First-principles data

r2SCAN meta-GGA gives orthorhombic VIr3 (Pmmn) an enthalpy of formation of -0.49 eV atom⁻¹.

SevenNet-l3i5 (machine-learned potential) gives orthorhombic Fe3PtB2 (Fmm2) an enthalpy of formation of -0.24 eV atom⁻¹.